Simulation summary

HfAlC2 in P4/mmm
functional: DFT-r2SCAN
electronic DOS in a window of about ±0.2 eV centered on the Fermi energy: 0.583 states/eV per atom
average v_F: 4.447 10⁵ m/s

Nb2Se5 in I4/mmm, at a pressure of 1 GPa
functional: RPBE
electronic DOS in a window of about ±0.2 eV centered on the Fermi energy: 0.539 states/eV per atom

yttrium orthotantalate in P-4m2
functional: DFT (LDA)
crystallographic density D_x: 8.423 g/cm3
mean NN distance: 2.092 Å
cell length a: 3.533 Å
unit-cell edge length c: 5.274 Å
average Y-site bond length (4 nearest neighbors): 2.165 Å
measured: YTaO4 (phase not stated): density = 7.5 g/cm³ (Nb-activated phosphor)

Ba5CoCr4O14 in P-3m1
functional: PBE+U
E_f: -2.55 eV per atom

YV3O6 in R3
functional: DFT-PBE
Fermi-level density of states: 0.626 states/eV per atom
spin polarization near E_F: 100 %
max. atomic spin moment m_s: 1.568 Bohr magnetons

SrAu5 in P6/mmm, uniaxially strained by +1.5% along [0001], zero transverse strain
functional: PET-OMat-S (machine-learned potential)
min. optical phonon freq. at Γ (imag. as negative): 39.93 cm⁻¹

tungsten(IV) sulfide in P6_3/mmc, -1.5% uniaxial deformation along [1-100]
functional: PBE+D3(BJ)
static dielectric constant: 11.6

Hf3P2Se2S in Amm2, at a pressure of 6 GPa
functional: DFT-PBE
cell length a: 3.430 Å
unit cell dimension b: 12.40 Å
unit-cell edge length c: 7.222 Å
crystallographic density D_x: 8.510 g/cm3
mean NN distance: 2.557 Å
shortest bond length from Se to its first coordination sphere: 2.559 Å

In4GaAsSb4 in Cm
functional: MACE-MPA-0 (machine-learned potential)
remark: without LO-TO splitting
highest Γ-point phonon frequency: 216 cm⁻¹

PbSi3Ge4 in P3m1, -4.5% (0001) biaxial strain
functional: DFT (LDA)
electronic DOS in a window of about ±0.4 eV centered on the Fermi energy: 0.249 states/eV per atom

LiTaO3 in Cmcm
functional: DFT-PBE
crystallographic density D_x: 5.431 g/cm3
mean NN distance: 1.918 Å
cell length a: 6.673 Å
unit cell dimension b: 7.610 Å
unit-cell edge length c: 5.680 Å
shortest Ta nearest-neighbor distance: 1.805 Å
measured: LiTaO3 (R3c): density = 7450 kg/m³, or 7.45 g/cm³ (single crystal, trigonal 3m)

Co3NiSi4 in R3, +1.5% uniaxial deformation along [1-100]
functional: DFT-PBE
calculated E_gap: 0.00 eV

La2TaAsO8 in Cm
functional: DFT-PBEsol
calculated lowest direct band-gap energy E_dir: 2.920 eV

TaNb3P4 in C2/m
functional: DFT-PBEsol
electronic DOS in a window of about ±0.2 eV centered on the Fermi energy: 0.712 states/eV per atom

Pb3Ge2Se5 in R-3m
functional: PET-OMat-S (machine-learned potential)
C44: 42.44 GPa

hcp Ru in P63/mmc
functional: EAM (force field)
structural energy difference ΔE relative to the fcc phase: -152.2 meV/atom

zinc-blende CdSe in F-43m
functional: GW (G0W0@PBEsol)
calculated E_gap: 1.16 eV
measured: band gap = 1.7 eV (zincblende, 300 K)

Tl2FBr in P4/mmm
functional: DFT-PBEsol
calculated E_gap: 1.16 eV

GaAlN2 in P3m1, -0.75% uniaxial deformation along [11-20]
functional: DFT-PBE
calculated lowest direct band-gap energy E_dir: 3.029 eV

Hg2Zn5S6Se in R3m, -1.5% biaxial strain in the (0001) plane
functional: DFT-PBE
ΔE vs. the undeformed cell: 3.721 meV/atom
mean biaxial stress (tension positive): -1.714 GPa

IrCoCu2Al4 in Cmm2, +0.75% uniaxial strain along [010]
functional: MACE-MPA-0 (machine-learned potential)
atomic volume: 13.0 Å^3/atom

Li2MnF6 in P42/mnm, -2.4% biaxial strain in the (001) plane
functional: DFT-PBEsol
calculated E_gap: 2.22 eV

lead(II) titanate in Pm-3m, with the lattice vectors of PbSnO3
functional: DFT-r2SCAN
remark: doubtful
m_e*: 0.79 m_e

Cd2HgTe3 in C222, +1% (001) biaxial strain
functional: PET-OMAD-S (machine-learned potential)
ΔE vs. the undeformed cell: 0.675 meV/atom
mean biaxial stress (tension positive): 0.324 GPa